DFT results

Hf2ZrTaSi2 (space group Fmm2) was studied in DFT (PBEsol), where its frequency of the lowest Γ-point optical mode (negative values denote imaginary frequencies) equals 108.6 cm-1.

CsNa2F3 (space group Immm) was studied in DFT (PBEsol), where its frequency of the lowest Γ-point optical mode (negative values denote imaginary frequencies) equals 63.41 cm-1.

HgZn4Te5 (space group I-4m2) was studied in PET-MAD-S 1.6+D3(BJ) (machine-learned potential), where its frequency of the lowest Γ-point optical mode (negative values denote imaginary frequencies) equals 27.63 cm-1.

InAl4PSb4 (space group I-4) was studied in DFT (PBEsol), where its frequency of the lowest Γ-point optical mode (negative values denote imaginary frequencies) equals 64.80 cm-1.

VW8 (space group I4/mmm) was studied in DFT (PBEsol), where its frequency of the lowest Γ-point optical mode (negative values denote imaginary frequencies) equals 123.8 cm-1.

Within SevenNet-l3i5 (machine-learned potential), Pd2AuAgSn4 (space group P-3m1) is found to have a frequency of the lowest Γ-point optical mode (negative values denote imaginary frequencies) of 38.21 cm-1.

La3Co2Si2N3 (space group I4/mmm) was studied in DFT (PBEsol), where its frequency of the lowest Γ-point optical mode (negative values denote imaginary frequencies) equals 87.21 cm-1.

Mg3AuZn2 (space group P4/mmm) was studied in BEEF-vdW, where its frequency of the lowest Γ-point optical mode (negative values denote imaginary frequencies) equals 69.85 cm-1.

Within PET-OMat-S (machine-learned potential), TiV2Cr (space group P4/mmm) is found to have a frequency of the lowest Γ-point optical mode (negative values denote imaginary frequencies) of 132.8 cm-1.

Sc2RuCo (space group P4/mmm) was studied in PET-OMat-S (machine-learned potential), where its frequency of the lowest Γ-point optical mode (negative values denote imaginary frequencies) equals 136.9 cm-1.

Fe5Co3Pt2 (space group P4/mmm) was studied in r2SCAN meta-GGA, where its frequency of the lowest Γ-point optical mode (negative values denote imaginary frequencies) equals 55.55 cm-1.

BaZn2Sb2 (space group P4/nmm) was studied in PET-OMat-S (machine-learned potential), where its frequency of the lowest Γ-point optical mode (negative values denote imaginary frequencies) equals 45.44 cm-1.

Cd3SSeTe (space group P63mc) was studied in Stillinger-Weber (force field), where its frequency of the lowest Γ-point optical mode (negative values denote imaginary frequencies) equals 31.17 cm-1.

InAu2Sb (space group R-3m) was studied in DFT (PBEsol), where its frequency of the lowest Γ-point optical mode (negative values denote imaginary frequencies) equals 78.98 cm-1.

PdZn5 (space group Amm2) was studied in MACE-MPA-0 (machine-learned potential), where its frequency of the lowest Γ-point optical mode (negative values denote imaginary frequencies) equals 70.29 cm-1.

Within PET-OMAD-S (machine-learned potential), Ti4NbGa3 (space group I4/mmm) is found to have a frequency of the lowest Γ-point optical mode (negative values denote imaginary frequencies) of 97.35 cm-1.

Within PET-OMAD-S (machine-learned potential), LaIrPtSi2 (space group P4/nmm) is found to have a frequency of the lowest Γ-point optical mode (negative values denote imaginary frequencies) of 73.26 cm-1.

CdCoOS (space group P4/nmm) was studied in CHGNet 0.3.0 (machine-learned potential), where its frequency of the lowest Γ-point optical mode (negative values denote imaginary frequencies) equals 17.96 cm-1.

Within MACE-MPA-0 (machine-learned potential), Ti5IrGa2 (space group I4/mmm) is found to have a frequency of the lowest Γ-point optical mode (negative values denote imaginary frequencies) of 82.07 cm-1.

Within MACE-MPA-0 (machine-learned potential), Ir2In3 (space group P-3m1) is found to have a frequency of the lowest Γ-point optical mode (negative values denote imaginary frequencies) of 82.75 cm-1.

ZrTa2SiC4 (space group P3m1) was studied in DFT (PBEsol), where its frequency of the lowest Γ-point optical mode (negative values denote imaginary frequencies) equals 61.14 cm-1.

TaMo6 (space group R-3) was studied in PET-OMat-S (machine-learned potential), where its frequency of the lowest Γ-point optical mode (negative values denote imaginary frequencies) equals 133.6 cm-1.

Ba2HfSe4 (space group I4/mmm) was studied in DFT (PBEsol), where its frequency of the lowest Γ-point optical mode (negative values denote imaginary frequencies) equals -34.19 cm-1.

Within Stillinger-Weber (force field), HgZn3SSe3 (space group Cm) is found to have a frequency of the lowest Γ-point optical mode (negative values denote imaginary frequencies) of 61.44 cm-1.